A Ga atom (bonded to 5 O; 3.95 Å from the defect) at an O vacancy (charge +2; the missing O was bonded to 1 Ga and 2 Zn; nearest metals Zn at 2.2 Å, Ga at 2.5 Å, Zn at 2.8 Å, Ga at 3.1 Å and Ga at 3.5 Å) in a-InGaZnO4 was studied in r²SCAN (remark: not checked against measurements; a learned potential made the glass; without the cell's charged background, about 0.2 eV higher per unit of positive charge; with the core hole its sign may differ), where its initial-state Ga 1s core-level binding energy shift relative to the Ga average in the defect-free film equals 0.32 eV and its initial-state contribution to the Ga 1s binding energy shift, referenced to the same atom with no defect present equals 0.12 eV.